Calculated properties

compound  symmetry  functional  V/N [A^3/atom]
InAlN2  P3m1  DFT-LDA  12.7